Computed values

With DFT-r2SCAN, we obtain for NiPd2Sn (P4/mmm) a longitudinal sound velocity vl (polycrystalline) of 4.942 km/s, a transverse wave speed cT in a polycrystalline solid of 2.516 km/s and a Debye temperature derived from elastic moduli of 340.3 K.